Simulation summary

Hf3VO8 (Cm) was studied in PBE, where its highest spin moment of any atom equals 0.987 Bohr magnetons.
Within PBE, a neutral O vacancy (VO) (site 2 of 4) in tetralithium orthosilicate (P1̄) (vs. pure elements, 54 atoms/cell) is found to have a ΔEf of 5.97 eV.
Within PBE, a CoFe(112̄0) slab (P6̄m2) (d_slab = 5.0 Å) is found to have a workfunction of 4.19 eV.
TiPtSi (Pnma) was studied in PET-OMat-S (machine-learned potential), where its V/N equals 15.0 Å³ per atom.
Within PBE+D3(BJ), SnGeSb₄Se₈ (Cm) is found to have a V/N of 26.0 Å³ per atom.
Within PBEsol, Sc₃Al₂N₅ (Immm) (remark: doubtful) is found to have a static k value of 54.3.
an iron palladium(101̄0) slab (R3̄m) (d_slab = 5.5 Å) was studied in PBE, where its average distance from each atom to its closest neighbor equals 2.535 Å, its film thickness (nucleus to nucleus) equals 4.743 Å and its smallest interatomic separation equals 2.467 Å.
Within LDA, NiSiAs (F4̄3m) is found to have an average DOS within approximately ±0.2 eV of the Fermi level of 0.575 states/eV per atom and an average band velocity magnitude at EF of 5.837 10⁵ m/s.
Within LDA, the (010) surface of FeAsS (P21/c) (14.0 Å film) (remark: doubtful) is found to have an ionisation energy of 4.94 eV.
IrPtGe₂ (Pmc2₁) was studied in PET-MAD-S 1.6 (machine-learned potential) (remark: without LO-TO splitting), where its ω_max(Γ) equals 248 cm-1.
The (010) surface of Sr2PdO3 (Immm) (7.9 Å film) was studied in MACE-MPA-0 (machine-learned potential), where its γ_surf equals 0.93 J/m².
A C dopant on a B site (CB) in LaRu₂Al₂B (P4/mmm) (with 25% carbon) was studied in PBEsol, where its average DOS within approximately ±0.4 eV of the Fermi level equals 0.396 states/eV per atom.